Simulation summary

Crystal, Symmetry, Case, Functional, Remark, Result
3R-MoTe2, R3m, at 600 K, r²SCAN+rVV10, -, median speed (heat carriers along the worst direction) 0.88 km/s; median lifetime (heat carriers along the worst direction) 51 ps
SrAs2S4, P1, -, r²SCAN+rVV10, -, highest phonon frequency 432 cm-1; highest longitudinal phonon frequency at gamma 431 cm-1; mean phonon frequency 186 cm-1; Debye temperature of the mean phonon frequency 357 K; widest phonon gap 33 cm-1; zero point energy 34.6 meV/atom
La2Ti2O7, C2/m, free carriers (electrons), HSE06 with spin–orbit coupling, -, Seebeck coefficient at 300 K (doping 1e+18 per cm³) -689 μV/K; Seebeck coefficient at 300 K (doping 1e+19 per cm³) -491 μV/K; Seebeck coefficient at 300 K (doping 1e+20 per cm³) -294 μV/K; Seebeck coefficient at 300 K (doping 1e+21 per cm³) -114 μV/K
Ca2Te2O7, Cm, -, hybrid DFT (HSE06), -, electronic permittivity 3.52; refractive index 1.88; birefringence 0.203; reflectance below the gap 0.093; electronic polarisability 17.4 Å³ per formula unit
Na3CrCl6, P-31c, at 300 K, r²SCAN+U, -, cubic forces at classical thermal displacements percent of harmonic 23; four phonon percent of heat carrying phonons scattering 15; tunnelling percent of conductivity 26
Y5AgSe8, F-43m, at 600 K, r²SCAN+rVV10, -, frequency below which heat is carried in 100 nm grains (50%) 31 cm-1; frequency below which heat is carried in 100 nm grains (90%) 107 cm-1
Ag2CuPO4, P1, -, DFT (r2SCAN), signs depend on the cell's orientation, piezoelectric stress coefficient (e31) -0.19 C/m²; piezoelectric stress coefficient (e32) 0.34 C/m²; piezoelectric stress coefficient (e33) -0.06 C/m²; piezoelectric stress coefficient (e34) 0.44 C/m²; piezoelectric stress coefficient (e35) 0.07 C/m²; piezoelectric stress coefficient (e36) -0.30 C/m²
InSbSe, Pm, -, r²SCAN+rVV10 and r²SCAN, signs depend on the cell's orientation, piezoelectric stress coefficient (e11) -0.01 C/m²; piezoelectric stress coefficient (e12) -0.01 C/m²; piezoelectric stress coefficient (e13) -0.02 C/m²; piezoelectric stress coefficient (e15) -0.03 C/m²; piezoelectric stress coefficient (e24) -0.07 C/m²; piezoelectric stress coefficient (e26) 0.01 C/m²